When CuMg6Sn [Amm2, no. 38] is calculated with r²SCAN, the density of states N(E) averaged over approximately EF ± 0.4 eV is 0.363 states/eV per atom.
When CoFe3NiPd(010) surface [Cm, no. 8] (slab thickness = 3.6 Å) is calculated with GGA-PBEsol, the surface energy is 2.50 J/m².
When the (10-10) surface plane of nickeline (AsNi) [P6_3/mmc, no. 194] (slab thickness = 12.5 Å) is calculated with GGA-PBEsol, the vacuum work function is 4.92 eV.
When a sheet of ordered InSe0.5S0.5 [Pm, no. 6] (2 ML) is calculated with r²SCAN+D3(BJ), the electron affinity χ is 4.43 eV.
When an arsenic dopant on a silicon site (3-fold site) in ordered Si0.5Sn0.5 [Ama2, no. 40] (1-in-16 replacement) is calculated with GGA-PBEsol, the unit-cell edge length a is 5.276 Å, the b lattice parameter is 6.293 Å, the unit-cell edge length c is 10.27 Å, the average distance from the impurity site to its closest neighbour is 2.472 Å and the change in average atomic volume is 0.434 %.
We ran HSE06@PBE on NaCl-type CsF(110) surface (slab thickness = 12.6 Å) and found that its electron affinity χ is 0.65 eV.
We ran LDA on an antimony dopant on a germanium site in B20 GeRu (1-in-16 replacement) and found that its unit-cell edge length a is 4.819 Å, its average distance from the dopant site to its 13 nearest neighbors is 2.822 Å and its change in average atomic volume is 1.485 %.
When Ni3Pd2 [C2/m, no. 12] is calculated with LDA, the density of states N(E) averaged over approximately EF ± 0.2 eV is 1.607 states/eV per atom, the electron spin polarization in an energy window around EF is -76.10 % and the highest spin moment of any atom is 0.702 Bohr magnetons.
We ran GGA-PBE on the (110) surface of beta-Y2Si2O7 [C2/m] (5.4 Å film) and found that its theoretical bandgap is 3.79 eV.
We ran GGA-PBEsol on the (11-20) surface of MoP [P-6m2] (4.8 Å film) (remark: doubtful: it includes the strain energy of another functional's geometry) and found that its surface energy is 2.58 J/m².
When the (10-10) surface of NiAs-type PtSb [P63/mmc] (14.6 Å film) is calculated with vdW-DF-C09 (remark: doubtful), the density of states N(E) averaged over approximately EF ± 0.2 eV is 0.492 states/eV per atom.
When SbScSe5Sn2 [P3m1, no. 156] is calculated with rVV10, the arithmetic mean of the Voigt and Reuss shear moduli is 22.87 GPa, the Hill-averaged Young's modulus is 58.34 GPa, the C11 is 80.65 GPa, the C12 is 27.64 GPa, the C13 is 27.94 GPa and the C33 is 63.80 GPa.
We ran GGA-PBE on ordered In0.5Ga0.5Sb(11-20) surface [P3m1, no. 156] (slab thickness = 4.5 Å) and found that its electron affinity χ is 3.74 eV.
We ran PBE+D3(BJ) on a sheet of MoS6Se2W3 [Cm, no. 8] (2 ML) and found that its mean nearest-neighbor separation is 2.425 Å, its thickness t measured between outermost atomic centres is 9.460 Å and its average layer-to-layer distance is 6.150 Å.
When a neutral V vacancy in MoVS2Se2 [P-6m2] (24-atom cell) is calculated with revPBE, the density of states N(E) averaged over approximately EF ± 0.4 eV is 0.258 states/eV per atom, the total spin magnetic moment of the cell is 0.031 Bohr magnetons and the highest spin moment of any atom is 0.012 Bohr magnetons.
When a sheet of NbS4W [Cm, no. 8] (2 ML) is calculated with PBE+D3(BJ), the density of states N(E) averaged over approximately EF ± 0.2 eV is 0.459 states/eV per atom.
When MoReS8W2 [Pm, no. 6] is calculated with PET-OMat-S (machine-learned potential) (remark: doubtful: it includes the strain energy of another functional's geometry), the ΔHf is -0.70 eV per atom.
As measured, SiO2 (amorphous) has an electron affinity of 0.9 eV (298 K). We ran GGA-PBEsol on the (010) surface of SiO2 [Cc] (13.1 Å film) and found that its electron affinity χ is 4.93 eV.
When a sheet of InAlSeTe [P3m1] (3 layers) is calculated with optB88-vdW (remark: doubtful), the VBM depth below vacuum is 5.68 eV.
When a cerium dopant on a tin site (site 1 of 2) in N4Sn3 [P31c, no. 159] (1-in-12 replacement) is calculated with GGA-PBEsol, the energy of substitution is -2.75 eV.
We ran SevenNet-l3i5 (machine-learned potential) on a neutral cobalt-site vacancy in Co3Fe4Pd [Im-3m, no. 229] (32-atom supercell, referenced to the pure elements) and found that its ΔEf is 1.47 eV.
Experiment gives the (110) surface of GaP (F-43m) an ionisation energy of 5.98 eV (single crystal, (110) face, 1x1 surface). When zincblende GaP(110) surface [F-43m, no. 216] (slab thickness = 7.8 Å) is calculated with GGA-PBE, the VBM depth below vacuum is 5.37 eV.
When PtGa [P213] is calculated with vdW-DF, the density of states N(E) averaged over approximately EF ± 0.2 eV is 0.227 states/eV per atom.
When Al2AsGaSr(11-20) surface [P3m1, no. 156] (slab thickness = 6.4 Å) is calculated with r²SCAN, the density of states N(E) averaged over approximately EF ± 0.2 eV is 0.303 states/eV per atom.